Calculated properties

* SrB2S4 (R-3), +3% equibiaxial strain in (0001), other strain components zero: r2SCAN meta-GGA computed band gap 3.41 eV
* YGa4 (P2_1/m): PET-OMat-S (machine-learned potential) lowest optical phonon at the zone centre (negative if imaginary) -28.49 cm⁻¹